Calculated properties

At the PBE level, the (11-20) surface of CuPt-ordered InGaSb2 (R3m) (6.7 Å film) (remark: doubtful: it includes the strain energy of another functional's geometry) shows a surface energy of 0.41 J/m².
At the LDA level, the (001) surface of PtSn4 (Ccce) (12.7 Å film) shows a surface energy of 0.87 J/m².
According to PET-MAD-S 1.6 (machine-learned potential), the (001) surface of WTiO4 (P21/c) (7.5 Å film) has a surface energy of 1.48 J/m².
According to r2SCAN, a (010)-oriented surface of ordered TiSi$_{0.5}$Ge$_{0.5}$ (P$\bar{6}$m2) (slab thickness = 7.0 Å) (remark: doubtful: it includes the strain energy of another functional's geometry) has a surface energy of 1.78 J/m².